When the Se_Sn^× defect (next to 4 S and 2 Se) in Sn2Zr2S5Se3 (space group Cm) (periodic cell with 24 atoms) is calculated with r2SCAN, the mean radial displacement of the defect's first coordination shell (positive outward) is -0.054 Å and the maximum atomic displacement in the host lattice is 0.138 Å.

When ZrHf3O8 (space group Pmm2) is calculated with r2SCAN, the cell length a is 3.583 Å, the b is 7.165 Å and the unit-cell parameter c is 5.209 Å.

When a neutral Se vacancy (site 3 of 4) in WMo3Se8 (space group P-6m2) (36-atom cell) is calculated with PBE+D3(BJ), the mean radial displacement of the defect's first coordination shell (positive outward) is -0.019 Å and the maximum atomic displacement in the host lattice is 0.048 Å.

We ran PBEsol on a (0001) film of TaSi2 (roughly 9 Å in thickness, outermost Si sites occupied by Sn) and found that its vacuum work function is 3.90 eV.

We ran LDA on a sheet of FeCl2 (space group R-3m) (4 layers) and found that its magnetic moment is 1.33 Bohr magnetons per atom.

We ran PBEsol on the (11-20) surface of FeNi (space group R-3m) (d_slab = 4.9 Å) and found that its nearest-neighbor distance averaged over all atoms is 2.394 Å, its vertical distance between the film's topmost and bottommost nuclei is 3.646 Å and its minimum interatomic distance is 2.369 Å.

When the (10-10) surface of wurtzite CuH (d_slab = 4.9 Å) is calculated with PBE, the CBM depth below vacuum is 4.03 eV.

When the (001) surface of BeLiAs (space group P4/nmm) (d_slab = 18.2 Å) is calculated with MACE-MPA-0+D3(BJ) (machine-learned potential), the surface formation energy is 0.68 J m-2.

When a sheet of Sn2Ge2Se3S is calculated with rev-vdW-DF2 (remark: doubtful), the CBM depth below vacuum is 4.01 eV.

We ran WC on SnCdMgGeO6 (space group R3) and found that its electron effective mass is 0.23 m₀.

We ran PBE on the Se_N defect in a sheet of BN (1-in-16 replacement) (remark: doubtful) and found that its CBM depth below vacuum is 2.31 eV.

When AgCu3Li4S4 (space group I-42m) is calculated with PBEsol, the highest Γ-point phonon frequency of the simulation cell is 446.6 cm-1 and the ΔE_mix vs. P42/mmc LiCuS and P42/mmc LiAgS is 3.496 meV/atom.